Formula & Case & Theory & Remark & Result \\
\hline
third transition state in the aqueous cleavage of the Ge-Ge bond of Ge(GeH3)(OH)F-GeH3 (a cluster model of germanium) by HF2⁻ & 3 further explicit waters, etchant at 1 mol/L, associative path; at this point: H transfer & ωB97M-V/SMD//B3LYP-D4 & - & intrinsic atomic orbital charge on the central Ge 1.43 e; intrinsic atomic orbital charge on the leaving Ge -0.19 e \\
near-interface As dangling bond back-bonded to one Al, one Ga and one In in Al$_2$O$_3$/As-terminated In$_{0.5}$Ga$_{0.5}$As(001) & 1.0 Å into the In0.5Ga0.5As from interface 2, the lower As-terminated (001) face of In0.5Ga0.5As against Al2O3, total charge -1, reaction: As-H → bare As + H in a nearby bond & HISS + transition-state theory with a kT/h prefactor & one path at one site in one model; the bonds that change differ from those named; not checked against measurements & log10 of the zero-point-corrected forward rate per second (at 125 °C) 1.6; log10 of the zero-point-corrected forward rate per second (at 400 °C) 6.4; log10 of the zero-point-corrected reverse rate per second (at 125 °C) 2.5; log10 of the zero-point-corrected reverse rate per second (at 400 °C) 7.0 \\
(111) surface of iridium with 25% of its fcc hollows occupied by oxygen in a 2×2 superstructure & I atom (in I3Ti; bonded to Ti) of reacted TiI4 (split into I3Ti (on Ir and O) and I (on Ir)), coverage 0.98 per nm² & r²SCAN ΔSCF on r²SCAN+rVV10 geometries & its lab check passed, but had no case like this; other products may be lower & core-level I 3d5/2 binding energy (from the Fermi level, calibrated to one measured line) 618.41 eV \\
pristine (001) facet of monoclinic-phase WO$_3$ & ordered monolayer of the carboxylic acid C12H22O2 (R-COOH → RCOO* + H*, R = undec-10-enyl, H* on a surface anion), 1.84 molecules per nm², 1 per cell & r²SCAN+rVV10 on rev-vdW-DF2 geometries & not checked against measurements; protons moved, so the layer isn't quite the equation's product & reaction energy per molecule (from the uncoated surface and the gas, negative if favourable) -2.10 eV \\